MnCo2Zn3 [Cmmm]
functional: LDA
net magnetic moment: 0.84 μB per atom

monoclinic LiSc2OsO6 [No. 14], biaxially strained by +1.5% in the (001) plane, cell otherwise fixed
functional: r²SCAN
net magnetic moment: 0.30 μB per atom

CdCoF5 [Immm], spins alternating (110) planes
functional: GGA-PBEsol
net magnetic moment: 0.00 μB per atom

rhombohedral RuGaF6 [No. 148]
functional: PBEsol+SOC
net magnetic moment: 0.08 μB per atom

tetragonal Ti2Fe2Rh2SiAl [No. 115], constrained to the Ti2Fe2Rh2GaAl lattice
functional: r²SCAN
net magnetic moment: 0.12 μB per atom

Ca2CoAlO6 [C2/m], on the lattice of Ca2IrAlO6
functional: HSE06
net magnetic moment: 0.20 μB per atom

monoclinic VOF2 [No. 15]
functional: AM05
net magnetic moment: 0.25 μB per atom

trigonal TiMn2Se6 [No. 164], constrained to the TiMn2S6 lattice
functional: rev-vdW-DF2
net magnetic moment: 0.54 μB per atom